{"compound": "orthorhombic AuGe4", "space_group": "Ccce", "method": "r2SCAN", "density [g/cm³]": 8.495, "average nearest-neighbour interatomic distance [Å]": 2.622, "lattice parameter along the a axis [Å]": 6.008, "lattice constant b [Å]": 10.76, "length of lattice vector c [Å]": 5.897, "⟨d⟩ from the Ge site to its 4 NNs [Å]": 2.661}
{"compound": "monoclinic C10F8", "space_group": "P2_1/c", "method": "r²SCAN+D3(BJ)", "density [g/cm³]": 2.091, "average nearest-neighbour interatomic distance [Å]": 1.339, "lattice parameter along the a axis [Å]": 8.925, "lattice constant b [Å]": 6.121, "length of lattice vector c [Å]": 8.738, "∠(a, c) of the conventional cell [deg]": 115.1}
{"compound": "orthorhombic CaHfSe3", "space_group": "Amm2", "method": "r2SCAN", "density [g/cm³]": 5.304, "average nearest-neighbour interatomic distance [Å]": 2.632, "lattice parameter along the a axis [Å]": 5.158, "lattice constant b [Å]": 7.244, "length of lattice vector c [Å]": 7.634, "⟨d⟩ from the Ca site to its 12 NNs [Å]": 3.679}
{"compound": "Zr4NiGaN2", "space_group": "P-6m2", "method": "r2SCAN", "density [g/cm³]": 6.995, "average nearest-neighbour interatomic distance [Å]": 2.409, "lattice parameter along the a axis [Å]": 3.262, "length of lattice vector c [Å]": 13.43, "⟨d⟩ from the Zr site to its 3 NNs [Å]": 2.285}
{"compound": "Nb8Ni3Ru", "space_group": "C2/m", "method": "r2SCAN", "density [g/cm³]": 8.963, "average nearest-neighbour interatomic distance [Å]": 2.615, "lattice parameter along the a axis [Å]": 8.471, "lattice constant b [Å]": 7.277, "length of lattice vector c [Å]": 6.496, "∠(a, c) of the conventional cell [deg]": 109.2}
{"compound": "tetragonal VFeCoGa", "space_group": "P4_2/mmc", "method": "r2SCAN", "density [g/cm³]": 8.474, "average nearest-neighbour interatomic distance [Å]": 2.465}
{"compound": "rhombohedral Sn3Se5Te", "space_group": "R3", "method": "r²SCAN+D3(BJ)", "density [g/cm³]": 5.910, "average nearest-neighbour interatomic distance [Å]": 2.732, "lattice parameter along the a axis [Å]": 6.713, "length of lattice vector c [Å]": 18.97, "⟨d⟩ from the Sn site to its 6 NNs [Å]": 2.753}
{"compound": "rhombohedral KScBi2O6", "space_group": "R3", "method": "PBEsol", "density [g/cm³]": 6.666, "average nearest-neighbour interatomic distance [Å]": 2.177, "lattice parameter along the a axis [Å]": 5.709, "length of lattice vector c [Å]": 15.83, "⟨d⟩ from the K site to its 6 NNs [Å]": 2.717}
{"compound": "tetragonal LaKF4", "space_group": "P4/mmm", "method": "PBEsol", "density [g/cm³]": 4.181, "average nearest-neighbour interatomic distance [Å]": 2.463, "lattice parameter along the a axis [Å]": 4.049, "length of lattice vector c [Å]": 6.153, "⟨d⟩ from the K site to its 8 NNs [Å]": 2.676}
{"compound": "orthorhombic ReCr5", "space_group": "Cmmm", "method": "r2SCAN", "density [g/cm³]": 10.38, "average nearest-neighbour interatomic distance [Å]": 2.444, "lattice parameter along the a axis [Å]": 4.079, "lattice constant b [Å]": 12.15, "length of lattice vector c [Å]": 2.881, "⟨d⟩ from the Re site to its 8 NNs [Å]": 2.515}
{"compound": "tetragonal Zn4NiMnGa2", "space_group": "P4/mmm", "method": "r2SCAN", "remark": "not the ground state", "density [g/cm³]": 7.535, "average nearest-neighbour interatomic distance [Å]": 2.616, "lattice parameter along the a axis [Å]": 4.608, "length of lattice vector c [Å]": 5.340, "⟨d⟩ from the Mn site to its 10 NNs [Å]": 2.683}
{"compound": "monoclinic nickel pyrophosphate", "space_group": "C2/m", "method": "r2SCAN", "density [g/cm³]": 4.226, "average nearest-neighbour interatomic distance [Å]": 1.617, "lattice parameter along the a axis [Å]": 6.406, "lattice constant b [Å]": 8.222, "length of lattice vector c [Å]": 4.457, "∠(a, c) of the conventional cell [deg]": 102.8, "observed": "density = 4.1698 g/cm³ (β, single crystal, 853 K, X-ray density, high-temperature Weissenberg X-ray)"}
{"compound": "orthorhombic SrCaNi2Al6", "space_group": "Amm2", "method": "r2SCAN", "density [g/cm³]": 3.546, "average nearest-neighbour interatomic distance [Å]": 2.559, "lattice parameter along the a axis [Å]": 5.979, "lattice constant b [Å]": 5.980, "length of lattice vector c [Å]": 10.66, "⟨d⟩ from the Ni site to its 5 NNs [Å]": 2.419}
{"compound": "tetragonal Ti3Ni4", "space_group": "I4/mmm", "method": "r2SCAN", "density [g/cm³]": 6.942, "average nearest-neighbour interatomic distance [Å]": 2.491, "lattice parameter along the a axis [Å]": 3.078, "length of lattice vector c [Å]": 19.11, "⟨d⟩ from the Ni site to its 14 NNs [Å]": 2.718}
{"compound": "orthorhombic Au7Cu2In2", "space_group": "Immm", "method": "r2SCAN", "density [g/cm³]": 14.63, "average nearest-neighbour interatomic distance [Å]": 2.739, "lattice parameter along the a axis [Å]": 3.766, "lattice constant b [Å]": 8.053, "length of lattice vector c [Å]": 12.99, "⟨d⟩ from the Cu site to its 12 NNs [Å]": 2.878}
{"compound": "tetragonal CaFeCoSiGe", "space_group": "P4mm", "method": "r2SCAN", "density [g/cm³]": 5.361, "average nearest-neighbour interatomic distance [Å]": 2.467, "lattice parameter along the a axis [Å]": 3.904, "length of lattice vector c [Å]": 20.77, "⟨d⟩ from the Fe site to its 4 NNs [Å]": 2.402}